Al₈Co₂Fe₂Zr (space group P4/nmm) was studied in r²SCAN, where its volumetric mass density equals 4.93 g/cc, its formation energy ΔEcp relative to the most competing phases equals 15 meV atom⁻¹, its atomization energy per atom equals 4.52 eV/atom and its total DOS at the Fermi energy equals 0.34 per eV per atom.